Crystal & Space group & Theory & Energy of mixing ΔE_mix (reference states: TlSe and TlS, both in space group I4/mcm) [meV atom⁻¹] \\
\hline
Tl4Se3S & Fmm2 & rev-vdW-DF2 & 3.401 \\